Computed values

* Mn3ZnF8 (P-42m): GGA-PBEsol harmonic mean of the directional hole effective masses 3.475 m_0, maximum atom-resolved spin moment 4.466 μ_B
* Zn$_3$Se$_2$Te (#186): GGA-PBE harmonic mean of the directional hole effective masses 0.242 m_0